DFT results

Within DFT (r2SCAN), the (10-10) surface plane of Ti2Cu3Al in P63/mmc (12.8 Å film) is found to have a density of states N(E) averaged over approximately EF ± 0.2 eV of 0.580 states/eV per atom, a near-EF spin polarization of 6.76 % and a largest atomic spin magnetic moment of 1.226 μB.